Calculated properties

RPBE run on one adsorbed H atom on an Au(100) substrate (remark: the same calculation in r2SCAN+rVV10 missed its lab check on barriers) finished: adatom migration barrier for hopping in the most favorable direction = 0.242 eV
r2SCAN+rVV10 run on a single Mo adatom on two layers of pseudomorphic Cu on Pt(111) (remark: not checked against measurements; the adatom is metastable, as it's lower once it enters or rearranges the surface; it may sink or react before it hops; it's partly embedded in the top layer; the program warned about an electronic state; functionals disagree on its spin; the slab's magnetism may be an artefact; the added element's arrangement is assumed) finished: adatom migration barrier for hopping in the most favorable direction = 0.210 eV, energy barrier for the exchange mechanism with a surface atom = 0.041 eV